Task: estimate the r2SCAN meta-GGA result for Ti2NbMo (C2/m).
Answer: states at the Fermi level per eV per atom of its element (Ti 3d) 1.28, states at the Fermi level per eV per atom of its element (Nb 4d) 0.79 and states at the Fermi level per eV per atom of its element (Mo 4d) 0.93

Task: estimate the r2SCAN meta-GGA result for Ca2Ni3PdSn4 (No. 115).
Answer: resistivity times mean free path along worst axis 28.5 ×10⁻¹⁶ Ω m²

Q: What does r2SCAN meta-GGA give for AuCa2Pd (No. 225)?
A: The interband ε2 (3 eV) is 5.5 and the interband ε2 (5 eV) is 5.9.

Q: What does r²SCAN+rVV10 give for OsCl3F (Pmma)?
A: The sizes of spin moments (with spin-orbit coupling, Os) is 0.82 μB and the sizes of spin moments (with spin-orbit coupling, F) is 0.15 μB.

Q: What does r2SCAN meta-GGA give for GaIn3Zr12 (No. 123)?
A: The absorption of a small sphere in water (400 to 700 nm) is 15 μm²/μm³ and the absorption of a small sphere in water (700 to 1350 nm) is 4.4 μm²/μm³.

Q: What does HSE06 hybrid DFT give for Ca2MgAl2Si3O12 (P-1)?
A: The computed least direct gap is 6.92 eV and the computed band gap with spin-orbit coupling is 6.91 eV.

Q: What does r²SCAN+rVV10 shifted to the HSE06 gap give for KNa2PrCl6 (R3)?
A: The refractive index at long wavelengths is 1.64, the electronic permittivity is 2.67, the refractive index at 589 nm is 1.66, the birefringence at long wavelengths is 0.007, the birefringence at 589 nm is 0.008 and the Abbe number is 42.

Task: estimate the r²SCAN+rVV10 result for Cl6HgPaRb (No. 163).
Answer: electrons per atom (filled shells, Rb 4p) 6.0, band centre from the valence band top (filled shells, Rb 4p) -10.59 eV, electrons per atom (filled shells, Hg 5d) 10, band centre from the valence band top (filled shells, Hg 5d) -4.07 eV, electrons per atom (filled shells, Pa 6d) 2.5 and electrons per atom (filled shells, Pa 5f) 1.6

Q: What does r²SCAN+rVV10 give for AgNb2Se4 (No. 156)?
A: The interband ε2 (0.5 eV) is 0.10, the interband ε2 (0.75 eV) is 0.08, the interband ε2 (1 eV) is 2.6, the interband ε2 (1.25 eV) is 5.3, the interband ε2 (1.5 eV) is 4.8 and the interband ε2 (2 eV) is 3.9.

Q: What does r2SCAN meta-GGA give for Ag2Zn2Ga (C2/c)?
A: The mean Bader basin volume (Ag) is 17.7 Å³, the mean Bader basin volume (Zn) is 13.8 Å³ and the mean Bader basin volume (Ga) is 15.7 Å³.

Q: What does r²SCAN+rVV10 give for KHgSbS3 (C2/c)?
A: The electrons per atom (filled shells, Sb 5p) is 2.6, the electrons per atom (filled shells, S 3p) is 4.9 and the band centre from the valence band top (filled shells, S 3p) is -2.12 eV.

Q: What does r2SCAN meta-GGA give for Ce2Ni2Sn (No. 71)?
A: The electrons per atom (filled shells, Sn 5s) is 1.3, the band centre from the Fermi level (filled shells, Sn 5s) is -7.76 eV, the electrons per atom (filled shells, Sn 5p) is 2.9 and the band centre from the Fermi level (filled shells, Sn 5p) is -2.47 eV.

Q: What does r2SCAN meta-GGA give for Mg3Pt4Si2 (C2/m) (remark: metallic, and in good metals electrons carry most of the heat)?
A: The bulk over shear modulus is 2.99, the longitudinal sound speed is 3.93 km/s, the transverse sound speed is 1.89 km/s, the mean sound speed is 2.13 km/s, the Debye temperature is 251 K and the minimum lattice thermal conductivity is 0.67 W/(m K).

Q: What does r2SCAN meta-GGA give for AuCu (No. 221)?
A: The reflectance (450 nm) is 54 %, the reflectance (550 nm) is 68 %, the reflectance (633 nm) is 78 % and the reflectance (650 nm) is 81 %.

Task: estimate the r2SCAN meta-GGA result for AlCo2ScY (No. 44).
Answer: largest spin moment within a sphere 1.10 μB

Q: What does r2SCAN meta-GGA give for C2Sc7Sn3 (No. 65)?
A: The resistivity times mean free path along worst axis is 32.3 ×10⁻¹⁶ Ω m².

Task: estimate the r²SCAN+rVV10 result for Na2InAlS4 (I-4).
Answer: quadrupole coupling size (Al) 5.34 MHz, highest NQR line (Al) 1.60 MHz, field gradient Vzz (S) 8.01 ×10²¹ V/m², field gradient's asymmetry (S) 0.82, quadrupole coupling size (S) 13.4 MHz and highest NQR line (S) 7.43 MHz

Q: What does r²SCAN+U give for O3SrV (No. 140)?
A: The largest spin moment within a sphere is 0.74 μB.

Q: What does r2SCAN meta-GGA give for AuIr3Y4 (No. 123)?
A: The resistivity times mean free path along worst axis is 14.6 ×10⁻¹⁶ Ω m² and the spin polarisation of current is 34 %.

Task: estimate the HSE06 hybrid DFT result for MnO9S3 (No. 9).
Answer: sizes of the largest moments within atomic spheres (Mn) 4.24 μB

Q: What does r2SCAN meta-GGA give for LaAgCdAs2 (P3m1)?
A: The nearest neighbours (Ag–As) is 2.70 Å, the nearest neighbours (Cd–As) is 2.72 Å and the nearest neighbours (La–As) is 3.02 Å.

Q: What does r2SCAN meta-GGA give for BiInNa4O6 (No. 5)?
A: The electrons per atom (filled shells, Bi 6s) is 1.0, the band centre from the valence band top (filled shells, Bi 6s) is -8.01 eV, the electrons per atom (filled shells, Bi 6p) is 1.2, the band centre from the valence band top (filled shells, Bi 6p) is -3.24 eV, the electrons per atom (filled shells, In 5s) is 0.6 and the band centre from the valence band top (filled shells, In 5s) is -3.99 eV.

Task: estimate the r2SCAN meta-GGA result for AuGd2Ge (No. 38).
Answer: computed band gap 0.0 eV

Q: What does r2SCAN meta-GGA give for Bi2NiZr4 (No. 140)?
A: The electrons per atom (filled shells, Zr 4d) is 3.1, the band centre from the Fermi level (filled shells, Zr 4d) is -1.78 eV, the electrons per atom (filled shells, Ni 3d) is 8.7, the band centre from the Fermi level (filled shells, Ni 3d) is -2.67 eV, the electrons per atom (filled shells, Bi 6s) is 1.7 and the band centre from the Fermi level (filled shells, Bi 6s) is -11.27 eV.

Q: What does HSE06 hybrid DFT give for TlAuH2F8 (P-1)?
A: The computed band gap is 2.1 eV.

Task: estimate the r²SCAN+rVV10 result for C8H10N8O4Zn2 (No. 15).
Answer: distance to the next valence band 0.00 eV

Q: What does r2SCAN meta-GGA give for HfIr6Mg5 (No. 65)?
A: The formation energy is -0.5 eV per atom.

Q: What does r²SCAN+rVV10 give for Cu2HgI4 (No. 111)?
A: The mean Bader charge (Cu) is 0.38 e, the mean Bader charge (Hg) is 0.41 e and the mean Bader charge (I) is -0.29 e.

Q: What does r2SCAN meta-GGA give for Al5Mg2Ta (No. 139)?
A: The shear modulus is 47.5 GPa, the Young's modulus is 122 GPa, the Poisson ratio is 0.28, the density is 4.45 g/cm³, the hydrostatic bulk modulus is 91.4 GPa and the universal anisotropy index is 1.2.

Task: estimate the r2SCAN meta-GGA result for La6MgAg (I4/mmm).
Answer: electrons per atom (filled shells, La 5d) 2.3, band centre from the Fermi level (filled shells, La 5d) -1.02 eV, electrons per atom (filled shells, La 4f) 0.1, band centre from the Fermi level (filled shells, La 4f) -0.69 eV, electrons per atom (filled shells, Ag 4d) 9.7 and band centre from the Fermi level (filled shells, Ag 4d) -4.76 eV

Task: estimate the r2SCAN meta-GGA result for BaO16Pd8 (No. 7).
Answer: electrons per atom (filled shells, Ba 5p) 5.9, band centre from the Fermi level (filled shells, Ba 5p) -12.43 eV, electrons per atom (filled shells, Pd 4d) 7.9, band centre from the Fermi level (filled shells, Pd 4d) -4.71 eV, electrons per atom (filled shells, O 2p) 4.8 and band centre from the Fermi level (filled shells, O 2p) -4.56 eV

Task: estimate the r2SCAN meta-GGA result for Ca2FeGe4Ir3 (No. 115).
Answer: magnetic moment 0.0 μB per atom